Simulation summary

According to rVV10, In4Ga4Se7Te (Pm, monoclinic) has a B_0 of 28 GPa.
At the HSE06 level, neutral interstitial Cs in Cs2SiH6 (P-3m1, trigonal) (54-atom cell) shows a computed largest energy gap near the Fermi level of 2.945 eV and a computed HOMO-LUMO energy gap ΔE_HL of 0.000 eV.
At the r2SCAN+SOC level, HfZr2N(010) (Immm, orthorhombic) (8.8 Å film) shows a work function of 3.40 eV.
According to PBEsol, a neutral Co vacancy in Sr2CoOsO6 (I4/m) (40-atom cell) (remark: doubtful) has an electronic density of states near the Fermi level (within about 0.4 eV) of 0.597 states/eV per atom, a DOS spin polarization near E_F of -20.65 %, a net spin magnetisation per cell of 7.465 μ_B and a maximum spin magnetic moment on a single atom of 2.558 μ_B.
At the PET-MAD-S 1.6 (machine-learned potential) level, substitutional Ga in hcp Al (1 in 48) shows a substitutional energy of 0.20 eV.
According to LDA, TaPtCuZn(110) (F-43m, cubic) (17.4 Å film) (remark: doubtful: it includes the strain energy of another functional's geometry) has a surface energy σ of 2.28 J m⁻².
At the r2SCAN+SOC level, a Ta dopant on a Pd site in CsCl-type PdAl (1 in 16) shows an electronic density of states near the Fermi level (within about 0.4 eV) of 0.342 states/eV per atom.
According to PBEsol, a Mn dopant on a Ti site in Ti2Pt3Ni3 (Pmmm, orthorhombic) (1 in 8) has an electronic density of states near the Fermi level (within about 0.4 eV) of 0.453 states/eV per atom, a DOS spin polarization near E_F of 5.57 %, a net spin magnetisation per cell of 4.964 μ_B and a maximum spin magnetic moment on a single atom of 3.826 μ_B.
According to PBEsol, Au2Al(110) (Fm-3m, cubic) (12.7 Å film) (remark: doubtful) has an electronic density of states near the Fermi level (within about 0.2 eV) of 0.434 states/eV per atom.
According to r2SCAN, ScNiCu (Cmcm, orthorhombic) has an electronic density of states near the Fermi level (within about 0.2 eV) of 0.663 states/eV per atom.
According to r2SCAN, RbScHgBr6(11-20) (P312, trigonal) (14.1 Å film) has a surface energy σ of 0.10 J m⁻².
At the LDA level, a neutral Li vacancy in LiIr2AgO6 (R3) (40-atom cell) shows an electronic density of states near the Fermi level (within about 0.4 eV) of 0.674 states/eV per atom.
According to vdW-DF2, a neutral Al-on-Ti antisite (6-fold site) in Hf2Ti3Al2C3 (R-3m, rhombohedral) (40-atom cell) has an electronic density of states near the Fermi level (within about 0.4 eV) of 0.334 states/eV per atom.
According to TASK, NaLuSe2(11-20) (R-3m, rhombohedral) (6.0 Å film) has an ionization potential (IP) of 4.59 eV.
According to r2SCAN, Nb3VO8 (C2/m, monoclinic) (remark: doubtful: two programs disagree under PBEsol) has a heat of formation of -2.71 eV/atom.
At the PBEsol+D3(BJ) level, Sb substituting for S (site 1 of 3) in Li3PS4 (Pmn21) (1 in 16) (remark: doubtful) shows a computed largest energy gap near the Fermi level of 0.831 eV.